First-principles data

We ran HSE06 on a nitrogen–vacancy defect pair (NO–VZn) in zincite (ZnO) (charge +1, spin 1, about C1 symmetry, nucleus: Zn with 3 O at 1.92 to 1.95 Å and 1 N at 2.14 Å, 2.14 Å from the atom with the most spin) (remark: the isotropic part lacks core polarization) and found that its ⁶⁷Zn A-tensor principal value closest to zero is 14.3 MHz, its zinc-67 hyperfine interaction along the principal axis of intermediate coupling strength is 14.7 MHz and its ⁶⁷Zn A-tensor principal value (largest by magnitude) is 23.8 MHz.
We ran r2SCAN+rVV10 on a C atom (bonded to 2 H, N and C; one of 3 alike) of gaseous triethylamine (NEt3) (isolated molecule) and found that its length of the shortest carbon–hydrogen bond is 1.09 Å, its distance from C to its farthest bonded H neighbor is 1.11 Å, its bonded C–N distance is 1.46 Å and its carbon–carbon bond length is 1.52 Å.
We ran GGA-PBEsol on the band of the O-H stretch of hydrogen-bonded OH bonded to Si (one mode per cell) at the reacting site after the step Mo(CO)6 → Mo(CO)5* + CO on low-cristobalite SiO₂(101) (single-silanol coverage: 4.9 nm⁻²) (cell area 1.6 nm²) (remark: such values missed their lab check in r2SCAN+rVV10; the product may have lower forms) and found that its harmonic normal-mode frequency is 3496 cm-1.
When the wet-etch step in which aqueous OH⁻ breaks the Ge-S bond of the GeS₂ cluster model GeH₂(OH)-SGeH₃ (3 additional explicit water molecules, 1 M etchant, associative mechanism) is calculated with LC-ωPBE-D3(BJ)/SMD//B3LYP-D4 (remark: this method missed its lab check), the activation free energy at 25 °C (largest rise from the reactants or any earlier minimum) is 50.6 kJ mol⁻¹ and the common logarithm of the transition-state theory (TST) rate per bond per second in 1 molar etchant at 25 °C is 3.9.